{"formula": "MoGa3", "sg": "P42/mnm", "xc": "r²SCAN", "unit-cell parameter a [Å]": 6.485, "unit-cell edge length c [Å]": 7.371}
{"formula": "TiSbSe4", "sg": "C2/m, monoclinic", "case": "sheet, 1-layer", "xc": "rVV10", "formation enthalpy [eV per atom]": -0.48}
{"formula": "Hf5Sb3", "sg": "Fmmm", "xc": "r²SCAN", "unit-cell parameter a [Å]": 10.30, "unit-cell edge length b [Å]": 10.30, "unit-cell edge length c [Å]": 13.09}
{"formula": "HfZrVSe6", "sg": "R3, rhombohedral", "xc": "r2SCAN+rVV10", "remark": "doubtful: it includes the strain energy of another functional's geometry", "mixing enthalpy with respect to R-3 Zr2VSe6 and R-3 Hf2VSe6 [meV atom⁻¹]": -1.579}
{"formula": "Cu2HgSnS2Te2", "sg": "C2, monoclinic", "case": "neutral mercury-site vacancy, pure-element reservoirs, 32-atom supercell", "xc": "GGA-PBEsol", "E_form [eV]": 0.93}
{"formula": "CdZnS2", "sg": "Pna21, orthorhombic", "case": "(010) slab, 11.9 Å thick layer", "xc": "WC", "ionization potential (IP) [eV]": 6.13}
{"formula": "Ni3Cu2Al", "sg": "P-3", "case": "neutral H interstitial, 36-atom cell", "xc": "r2SCAN+rVV10", "near-Fermi-level density of states (DOS, window half-width ≈ 0.4 eV) [states/eV per atom]": 0.724}
{"formula": "NiCO5", "sg": "P1", "case": "sheet, 2 layers", "xc": "r2SCAN+rVV10", "cleavage energy Ecl [J/m^2]": 0.39}
{"formula": "Fe2ZrO5", "sg": "Cmcm", "case": "neutral O vacancy (next to 2 Fe and 2 Zr), 48-atom cell", "xc": "r²SCAN", "remark": "doubtful: the run may have ended in a false, metastable or unconverged electronic or spin state", "average outward displacement of the defect's nearest neighbors [Å]": 0.046, "max. displacement of host atoms [Å]": 0.217}
{"formula": "Ti5ZnGa2", "sg": "C2/m, monoclinic", "xc": "r2SCAN+D3(BJ)", "near-Fermi-level density of states (DOS, window half-width ≈ 0.4 eV) [states/eV per atom]": 0.884}
{"formula": "RbKAlF5", "sg": "Pmmm, orthorhombic", "case": "neutral aluminum-site vacancy, supercell size: 32 atoms", "xc": "r²SCAN", "theoretical largest gap near EF [eV]": 7.046, "theoretical E_gap (HOMO-LUMO) [eV]": 0.141}
{"formula": "PdSbF6", "sg": "Fm-3m, cubic", "case": "(001) slab, 12.5 Å thick layer", "xc": "PET-MAD-S 1.6 (machine-learned potential)", "γ_surf [J/m^2]": 0.12}
{"formula": "Au2Cu", "sg": "I4/mmm", "case": "Hg substituting for Au, 1 in 18", "xc": "PET-MAD-S 1.6 (machine-learned potential)", "remark": "doubtful: it relaxed to a cell whose proportions differ from the given one's by over 8%", "ΔE_sub [eV]": 0.33}
{"formula": "LaPdZn11", "sg": "P-1, triclinic", "case": "mercury replacing zinc (next to 1 Pd and 9 Zn), sublattice concentration 1/22", "xc": "HSE", "ΔE_sub [eV]": 0.23}
{"formula": "Os2B3", "sg": "P63/mmc", "case": "Mo substituting for Os, 1 in 16", "xc": "HSE", "near-Fermi-level density of states (DOS, window half-width ≈ 0.4 eV) [states/eV per atom]": 0.135}
{"formula": "SnSi3", "sg": "P3m1, trigonal", "case": "neutral silicon-site vacancy (site 6 of 6), supercell size: 32 atoms", "xc": "r²SCAN", "near-Fermi-level density of states (DOS, window half-width ≈ 0.4 eV) [states/eV per atom]": 0.176}